GGA-PBEsol gives rock-salt ScN in Fm-3m (+1.5% uniaxial strain along [001], other dimensions held) a nearest-neighbor distance averaged over all atoms of 2.236 Å, a min. Sc–1NN distance of 2.236 Å and a longest Sc bond length in the first coordination shell of 2.270 Å.
MACE-MPA-0 (machine-learned potential) predicts that hexagonal BiCa3PAs2 in P-6m2 (remark: without LO-TO splitting) has a maximum zone-center phonon frequency (no LO-TO splitting) of 279 cm-1.
SevenNet-l3i5 (machine-learned potential) predicts that tetragonal Si5C3Ge2 in I-4m2 (-1.6% (001) biaxial strain) (remark: doubtful: it relaxed to a cell whose proportions differ from the given one's by over 8%) has a ΔE vs. the undeformed cell of 2.478 meV per atom and an average of the two in-plane principal stresses (tension taken as positive) of -1.730 GPa.
GGA-PBEsol gives Ag4TeO5 in P-1 (-1% biaxial strain in the (010) plane) (remark: doubtful: the gap is so narrow that the bands may be crossed or inverted) a computed direct band gap of 0.201 eV.
PBE+U gives Mg2FeNb2O8 in C2/c a net magnetic moment μ of 0.31 μB per atom.
PET-MAD-S 1.6 (machine-learned potential) predicts that trigonal TaSiC2 in P3m1 has a formation enthalpy of -0.04 eV/atom.
GGA-PBEsol gives InS in Pm-3m an average DOS within approximately ±0.2 eV of the Fermi level of 0.240 states/eV per atom, an average v_F of 11.12 10⁵ m/s and a relative energy vs. the I4/mcm polymorph of 220.2 meV per atom.
HSE predicts that CaCdZn2O4 in Amm2 has a computed direct band gap of 2.365 eV.